Crystal  Symmetry  Functional  Remark  Heat of formation [eV/atom]
Ti₈Pb₃Ge  Imm2, orthorhombic  vdW-DF3-opt2  doubtful: it includes the strain energy of another functional's geometry  -0.2
CaZn₂Al₂  I4/mmm, tetragonal  WC  -  -0.3
SrLiSF  P4/nmm, tetragonal  RPA@r2SCAN  -  -2.8
Pd₃Cu₂Ge  Cmmm, orthorhombic  DFT-LDA  doubtful: it includes the strain energy of another functional's geometry  -0.3
ZnHg4SSeTe3  Cm  GGA-PBEsol  -  -0.2
K2AuCoO4  Pm  mBEEF  doubtful: it includes the strain energy of another functional's geometry  -1.3
TaNiCu  P-6m2  r2SCAN+rVV10  -  -0.1
NaHClBr  Cm, monoclinic  GGA-PBEsol  -  -1.1
Hg₃BiClI₂  Pm, monoclinic  r2SCAN+SOC  -  -0.4
Hf₅W  P4/mmm, tetragonal  HSE  -  0.2
Co₂PbGe₂  P3̄m1, trigonal  r²SCAN  -  0.3
Mg₂ZrCu  I4/mmm, tetragonal  r2SCAN-L  -  -0.1
Na₂HfZr₃N₆  Cm, monoclinic  GGA-PBEsol  -  -1.5
K₂CdGeTe₄  I4̄, tetragonal  HSE  -  -0.7
BeCd₂ZnSe₄  R3m, rhombohedral  PET-MAD-S 1.6 (machine-learned potential)  -  -0.8
PtRh₂Cd  Cmmm, orthorhombic  vdW-DF2  -  -0.1